Computed values

hexagonal Ti6PdSb2 (titanium palladium antimonide) (P-62m) by r2SCAN -> a-axis length 7.354 Å, c 3.462 Å, ρ_calc 6.526 g/cm^3, mean nearest-neighbour (NN) spacing 2.694 Å